DFT results

Calculations on the H-transfer step from adsorbed CNC(CH₃)NC to the Ru(0001) surface, CNC(CH₃)NC* → CNC(CH₂)NC* + H* with rev-vdW-DF2 (remark: this method missed its lab check) yield a forward barrier Ea,fwd, referenced to the adsorbed reactant of 0.83 eV.

With HSE06 hybrid DFT, we obtain for Vac_La in A-lanthana (spin magnetic moments of 1 and 0 μB in charge states -2 and -3, respectively) (remark: one charge is never the lowest (negative U); from an extrapolated curve; such barriers missed their lab check, and real ones can be far lower) an Eb (Marcus), electron capture, q = -2 of 1.63 eV.

Calculations on the formation of C* and O* from CO* on Rh(111) already covered by 6.0 CO per nm² (1.01 nm² surface supercell) with rev-vdW-DF2 (remark: not checked against measurements) yield a reaction energy for separately adsorbed reactants and products of 1.35 eV.

Calculations on CF on amorphous SiO₂ with 4.1 OH/nm² (coverage 0.69 per nm², reacted: split into CO (with O from the surface, on Si) and F (on Si), 1 C-F bond opened) with RPBE-D3//r²SCAN+rVV10 (remark: the same calculation in r2SCAN+rVV10 missed its lab check; one small patch, and a learned potential made the glass; the surface is metastable, as it has a lower form; other products may be lower) yield a reactive adsorption energy relative to the gas-phase molecule (negative = exothermic) of -2.45 eV.

Calculations on the reaction SiBr3CH3* → SiBr2CH3* + Br* on Si-terminated TiSi(210) (axes b < c < a) with optB88-vdW//rev-vdW-DF2 (remark: the same calculation in rev-vdW-DF2 missed its lab check) yield a forward barrier Ea,fwd, referenced to the adsorbed reactant of 0.19 eV and a transition-state energy relative to the gas-phase reactant of -0.68 eV.

With HSE06 on r²SCAN geometries, we obtain for an O atom (bonded to 3 In; 3.64 Å from the defect) at interstitial H (charge -1; as H on metal; nearest metals Zn at 1.6 Å, Zn at 1.7 Å, Ga at 3.1 Å, In at 3.3 Å and In at 3.3 Å) in amorphous mixed oxide of indium, gallium and zinc in the atomic proportions 3:1:2 (remark: such values missed their lab check; a learned potential made the glass; usually not the lowest form at this charge) an oxygen-17 quadrupolar coupling C_Q of 5.56 MHz.

With r²SCAN with semicore states, we obtain for the 18 Ga atoms in amorphous mixed oxide of indium, gallium and zinc in the atomic proportions 2:1:1 (quenched sample no. 6, free of defects) (remark: such values missed their lab check; a learned potential made the glass) an avg. ⁷¹Ga QCC magnitude (C_Q, all sites) of 18.4 MHz, a mean absolute ⁷¹Ga C_Q of the 13 GaO4 sites of 19.0 MHz and a mean absolute ⁷¹Ga C_Q of the 5 GaO5 sites of 17.0 MHz.

With scalar-relativistic PBE0, we obtain for a pair of neutral Zn and Cd atoms in vacuum (zero of energy at infinitely separated atoms, lowest electronic state obtained) (remark: not checked against measurements) an interaction energy at a separation of 0.8 Å of 405.8 eV, an interaction energy at a separation of 0.9 Å of 257.4 eV, an interaction energy at a separation of 1 Å of 165.7 eV, an interaction energy at a separation of 1.1 Å of 106.2 eV, an interaction energy at a separation of 1.2 Å of 67.83 eV and an interaction energy at a separation of 1.3 Å of 43.88 eV.

Calculations on a zero-bias MIM junction of FE Hf₀.₅Zr₀.₅O₂(001) (Pca2_1) with W(110) on both sides (8 cation planes thick, ordered alloy, bcc W strained to fit the film, abrupt single-domain model, polarization counted from cubic fluorite, with 1/2 O added and 1/2 H added for each outermost cation at its top interface) with TASK on r²SCAN+rVV10 geometries (remark: not checked against measurements) yield a ΦBn(P↑) − ΦBn(P↓), averaged over both interfaces of -0.24 eV.

Calculations on an O atom (neighbours Zn at 2.03 Å (which has 5 O), In at 2.04 Å (4 O), Zn at 2.04 Å (4 O), Zn at 2.15 Å (4 O); 2.38 Å from the defect) at an O vacancy holding one H (charge +1; as H on metal; the missing O was bonded to 1 In, 1 Ga and 1 Zn; nearest metals Ga at 1.8 Å, Zn at 2.1 Å, In at 2.4 Å, Zn at 3.0 Å and Ga at 3.5 Å) in amorphous-phase InGaZnO₄ with HSE06 on r²SCAN geometries (remark: such values missed their lab check; a learned potential made the glass; includes a lasting rearrangement of the glass) yield an oxygen-17 quadrupolar coupling C_Q of -4.05 MHz and an asymmetry parameter of the nuclear quadrupole interaction of 0.48.

Calculations on an isolated Mo adatom on Co(0001) with 25% Cu in the top layer with transition-state theory on RPBE (remark: not checked against measurements; functionals disagree on its spin; the added element's arrangement is assumed) yield a per-path rate constant for hopping in the lowest-barrier direction at 25 °C of 0.00023 s⁻¹, a per-path rate constant for hopping in the lowest-barrier direction at 100 °C of 0.46 s⁻¹, a per-path rate constant for hopping in the lowest-barrier direction at 250 °C of 2700 s⁻¹ and a per-path rate constant for hopping in the lowest-barrier direction at 400 °C of 320000 s⁻¹.

Calculations on a vacuum-separated ZrO₂ (001) slab containing 2 cation planes and constructed from the antipolar orthorhombic structure (space group Pbca) (pristine surface, indexed using lattice parameters 10.1, 5.3 and 5.1 Å) with r²SCAN+rVV10 (remark: not checked against measurements; the film left that phase as it relaxed, and what it became depends on the search) yield an effective coordination number (ECN) in cation layer 1 from the surface, top and bottom averaged of 4.7.

With HSE06 hybrid DFT, we obtain for interstitial F in amorphous In-Ga-Zn oxide (In:Ga:Zn = 3:2:1) (at a site where it rests at charge -1 as a fluoride ion, with F bonded to Ga at 1.91 Å, In at 2.49 Å, Fermi level at the conduction band minimum, against ½F2) (remark: a learned potential made the glass; not checked against measurements; one site in one model) a formation energy in charge state -1 of -3.32 eV.

Calculations on tetrakis(dimethylamido)hafnium adsorbed on a full inhibitor layer of benzenethiol (bound by PhSH → C6H5* + S* + ½ H2; 2.0 per nm²) on clean tungsten (110) surface (1.48 nm² surface unit cell) with rev-vdW-DF2//r²SCAN+rVV10 (remark: not checked against measurements) yield a molecular adsorption energy, E(surface + molecule) − E(surface) − E(molecule) of -0.86 eV.

Calculations on the reaction Al(CH3CH(CH3)O)(N(CH3)2)* → Al(N(CH3)2)* + CH3CH(CH3)O* on Al-terminated Al3Ti(110) with optB88-vdW//rev-vdW-DF2 (remark: this method puts whole depositions too far uphill) yield a reaction energy for separately adsorbed reactants and products of 0.69 eV.

Calculations on InAs:Zn (F-43m, N_Zn = 2.8×10²⁰ cm⁻³, 1.56% of In sites) (neutral dopants in a periodic supercell, lattice constants fixed at the undoped r2SCAN+rVV10 values, without SOC) with LAK on r²SCAN geometries (remark: the same calculation in HSE06 missed its lab check) yield a ΔEBM (pristine host, rigid-band model, equal hole density) of 0.239 eV, a m_opt (pristine host, rigid-band model, equal hole density) of 0.482 m_e and an unscreened ħω_p (undoped host, rigid bands, same hole concentration) of 0.891 eV.

Calculations on the gas-phase reaction Ga(acac)3 + HF → GaF(acac)2 + Hacac (acac: acetylacetonato) with r²SCAN-D4//PBE0-D3(BJ) (remark: not checked against measurements) yield an enthalpy of reaction at 298 K of 17.0 kJ mol⁻¹.

Calculations on Sn:HfO₂, tetragonal P42/nmc, 6.25% cation-site substitution with 1.56% O-site vacancies that are not charge-compensated (relaxed lattice parameters and positions (zero stress), one Hf₃₀Sn₂O₆₃ SQS, no configurational averaging) with HSE06 hybrid DFT (remark: not checked against measurements; the tetragonal cell is distorted, and is tetragonal only on average) yield a calculated E_gap (counting any defect levels) of 4.08 eV.

With r²SCAN + transition-state theory with r²SCAN vibrations, we obtain for Au–vacancy pair on the Al sublattice in cubic AuAl₂ (purple gold) (space group Fm3̄m) (remark: this method missed its lab check on diffusion in compounds) a log₁₀ of the defect's own diffusivity (cm²/s, not multiplied by defect concentration) at 300 °C of -11.1.

With ωB97M-V/SMD//B3LYP-D4 with no outer waters, we obtain for [Ta(O₂)₂(OH)₂(H₂O)]- in aqueous media (distorted pentagonal bipyramidal, singlet, ligand bound by 4 O; ligand, in any protonation state: peroxide) a lowest Wiberg bond order from Ta to the ligand's O of 0.65, a highest Wiberg bond order from Ta to the ligand's O of 0.69, a minimum Ta–OH Wiberg bond order of 0.73, a largest Ta–hydroxide Wiberg bond order of 0.90 and a WBI(Ta–OH₂) of 0.25.

With PBEsol with a finer k-mesh on r²SCAN+rVV10 geometries, we obtain for a shorted MIM capacitor with a wurtzite AlN(0001) dielectric and W(110) electrodes (8 cation planes thick, bcc W strained to fit the film, abrupt single-domain model, polarized from bottom to top, with one N moved from the film's outermost layer into the electrode at the top interface, one per 42 Å², neutral cell) (remark: not checked against measurements) a total-energy change for uptake of that nitrogen atom by the electrode of 2.74 eV.

Calculations on the gas-phase dissociative ionization e⁻ + Hf(CH2SiMe3)Cl3 → Hf(CH2SiMe3)Cl2⁺ (rearranged) + Cl + 2 e⁻ with r²SCAN-D4//ωB97X-D3(BJ) (remark: not checked against measurements) yield a thermodynamic energy threshold E_thr at 0 K of 11.09 eV.

With transition-state theory on rev-vdW-DF2//r²SCAN+rVV10, we obtain for the etch step *ReCl2 + *Cl → ReCl3(g) (the Re is an adatom, and takes Cl from the terrace) on (0001) surface of rhenium carrying 5.7 Cl per nm² on the terrace (surface unit cell of 1.05 nm²) (remark: not checked against measurements; the products lie above the transition state) a base-10 logarithm of the rate constant over the barrier, in s⁻¹, at 25 °C of -3.0, a base-10 logarithm of the rate constant over the barrier, in s⁻¹, at 250 °C of 3.7 and a base-10 logarithm of the rate constant over the barrier, in s⁻¹, at 600 °C of 7.3.

Calculations on cyclo[CH(Si)CHCHCHCH] adsorbed on Si-terminated MnP-type RhSi(011) (axes b < a < c) with RPBE//rev-vdW-DF2 (remark: the same calculation in rev-vdW-DF2 missed its lab check) yield a formation energy E_f with respect to gaseous SiH₄, CH₄ and H₂ of 6.27 eV.